Simulation summary

r²SCAN run on C1 F1 K1 O3 Zn1 (P-6c2) finished: powder d = 0.69 pm/V, largest d with pump and harmonic polarised alike = 0.99 pm/V, Miller ratio = 0.215 pm/V
r²SCAN run on As1 Rh1 Te1 (P2₁3) finished: largest shear thickness coupling k2 = 0.2 %, largest clamped film e31f = 0.21 C/m², largest harvesting figure = 0.18 GPa